Q: What does PBEsol ΔSCF on r²SCAN+rVV10 geometries give for a surface Rh atom (bonded to H and 9 Rh; level with the adsorbate-free surface's top heavy atom; one of 2 alike) beside reacted SiH2 (split into SiH (on Rh) and H (on Rh)) on pristine Rh(111) (surface concentration Γ = 1.01 nm⁻²) (remark: its lab check passed, but had no case like this; other products may be lower)?
A: The Rh 3d5/2 core-level binding energy relative to E_F (calibrated against one experimental peak) is 306.79 eV and the ΔBE(Rh 3d5/2) vs. the substrate peak is -0.42 eV.